With ωB97M-V//PBE0-D3(BJ), we obtain for the gas-phase reaction B(NHMe)3 → BH(NHMe)2 + HN=CH2 (remark: not checked against measurements) a reaction enthalpy at 298 K of 176.4 kJ/mol, a Gibbs energy of reaction at 298 K and 1 bar of 126 kJ/mol, a Gibbs energy of reaction at 500 K and 1 bar of 92 kJ/mol and a Gibbs energy of reaction at 700 K and 1 bar of 59 kJ/mol.

Calculations on the gas-phase reaction HfCl3(OtBu) → HfCl3(OH) + Me2C=CH2 with PBE0-D3(BJ) (remark: not checked against measurements) yield a reaction enthalpy at 298 K of 87.5 kJ/mol and a reaction entropy at 298 K and 1 bar of 186 J/(mol K).

With CCSD(T)//ωB97X-D3(BJ), we obtain for the metathesis reaction Pt(CH₃)₂(CO)₂ + SiH₂Cl₂ → Pt(CH₃)Cl(CO)₂ + SiH₂ClCH₃ in the gas phase (remark: not checked against measurements) a reaction enthalpy at 298 K of -9.9 kJ/mol.

Calculations on the gas-phase reaction Ga(OMe)3 → GaH(OMe)2 + HCHO with ωB97M-V//PBE0-D3(BJ) (remark: not checked against measurements) yield a reaction enthalpy at 298 K of 116.8 kJ/mol, a Gibbs energy of reaction at 298 K and 1 bar of 72 kJ/mol, a Gibbs energy of reaction at 500 K and 1 bar of 38 kJ/mol and a Gibbs energy of reaction at 700 K and 1 bar of 4 kJ/mol.

With PBE0-D3(BJ), we obtain for the gas-phase reaction SnMe(NMe2)3 + HF → SnMeF(NMe2)2 + HNMe2 (remark: not checked against measurements) a reaction enthalpy at 298 K of -68.2 kJ/mol and a reaction entropy at 298 K and 1 bar of 42 J/(mol K).

Calculations on the gas-phase reaction Ti(OtBu)4 + H2S → Ti(OtBu)3(SH) + tBuOH with ωB97M(2)//PBE0-D3(BJ) (remark: not checked against measurements) yield a reaction enthalpy at 298 K of 34.5 kJ/mol.

With PW6B95-D3(BJ)//ωB97X-D3(BJ), we obtain for the gas-phase abstraction Pt(CH3)2(CO)2 + H → Pt(CH2)(CH3)(CO)2 + H2 (remark: the same calculation in ωB97M-V missed its lab check on transition metals' reaction enthalpies) a reaction enthalpy at 298 K of -26.4 kJ/mol.

With r²SCAN-D4//PBE0-D3(BJ), we obtain for the gas-phase reaction WO2Cl2 + NH3 → WO2Cl(NH2) + HCl (remark: not checked against measurements) a reaction enthalpy at 298 K of 33.7 kJ/mol.